Computed values

crystal & symmetry & case & method & remark & result \\
\hline
kaolinite (Al2Si2O9H4) & - & hole carriers & r2SCAN + SOC & The holes are so heavy that they may hop rather than move in bands, which the calculation assumes & 600 K Seebeck coefficient when doped to 1e+18 carriers per cubic centimeter 817 μV/K; 600 K Seebeck coefficient when doped to 1e+19 carriers per cubic centimeter 618 μV/K; 600 K Seebeck coefficient when doped to 1e+20 carriers per cubic centimeter 420 μV/K; 600 K Seebeck coefficient when doped to 1e+21 carriers per cubic centimeter 220 μV/K \\
monoclinic GeSi2S6 & C2/c & conduction-band electrons & r2SCAN + SOC & - & 600 K Seebeck coefficient when doped to 1e+18 carriers per cubic centimeter -607 μV/K; 600 K Seebeck coefficient when doped to 1e+19 carriers per cubic centimeter -412 μV/K; 600 K Seebeck coefficient when doped to 1e+20 carriers per cubic centimeter -235 μV/K; 600 K Seebeck coefficient when doped to 1e+21 carriers per cubic centimeter -98 μV/K \\
monoclinic In2Cu2Te3S & C2 & hole carriers & HSE06 + SOC & - & 600 K Seebeck coefficient when doped to 1e+18 carriers per cubic centimeter 544 μV/K; 600 K Seebeck coefficient when doped to 1e+19 carriers per cubic centimeter 351 μV/K; 600 K Seebeck coefficient when doped to 1e+20 carriers per cubic centimeter 184 μV/K; 600 K Seebeck coefficient when doped to 1e+21 carriers per cubic centimeter 74 μV/K \\
cubic Ga7InSb8 & F-43m & conduction-band electrons & r2SCAN + SOC & The undoped crystal's own electrons and holes change the coefficient by 10 μV/K or more up to 10¹⁸ per cm³ at 600 K and up to 10¹⁹ at 900 K, and the second set's often at heavier doping and lower temperature too. Those values hang on the gap, and on giving electrons and holes the same relaxation time. r2SCAN usually makes a gap too narrow. HSE06 gives these bands a gap of 0.42 eV & 600 K Seebeck coefficient when doped to 1e+18 carriers per cubic centimeter -121 μV/K; 600 K Seebeck coefficient when doped to 1e+19 carriers per cubic centimeter -174 μV/K; 600 K Seebeck coefficient when doped to 1e+20 carriers per cubic centimeter -135 μV/K \\